Formula & Space group & Method & Remark & Mixing energy relative to CSi$_{3}$ and SnSi$_{3}$ in the P$\bar{4}$m2 structure [meV atom⁻¹] \\
\hline
orthorhombic Sn$_{3}$CSi$_{12}$ & Fmm2 & PET-MAD-S 1.6 (machine-learned potential) & doubtful: the cell and its end members may not have kept one structure & 46.27 \\